Computed values

## adsorbed Ru(CO)4 on Ru(0001) with preadsorbed O at 7.9 atoms/nm², surface cell area 1.02 nm²
rev-vdW-DF2 results
remark: this method missed its lab check on clean surfaces; an adsorbed state may be short-lived; it may split as it lands
ΔE_ads relative to the clean surface (positive = weaker adsorption): 1.44 eV

## MoCl4 adsorbed on Mo(110) already carrying 7.1 CH3 adsorbates per square nanometre, surface cell area 1.12 nm²
rev-vdW-DF2 results
remark: this method missed its lab check on clean surfaces; an adsorbed state may be short-lived; it may split as it lands
ΔE_ads relative to the clean surface (positive = weaker adsorption): 3.43 eV